DFT results

LDA run on HfSnS2Se2, 2D sheet finished: ΔEf = -0.87 eV per atom
PBEsol run on Cd5STe4 (R3m) finished: ΔEf = -0.40 eV per atom
r2SCAN run on monoclinic HfZrSi2O8 (P2) (remark: doubtful: it includes the strain energy of another functional's geometry) finished: ΔEf = -3.17 eV per atom
PBE run on tetragonal Ta4CN2 (I4/mmm) finished: ΔEf = -0.82 eV per atom